With DFT (PBE), we obtain for bismuth oxide (Bi₂O₃) in R-3c (with the lattice vectors of Tl₂O₃) a min. optical phonon freq. at Γ (imag. as negative) of -55.15 cm⁻¹.
Calculations on La2FeAlO6 in R-3 (-1.5% biaxial strain in the (0001) plane) with DFT (PBEsol) yield an average in-plane normal stress (+ tensile, − compressive) of -5.623 GPa.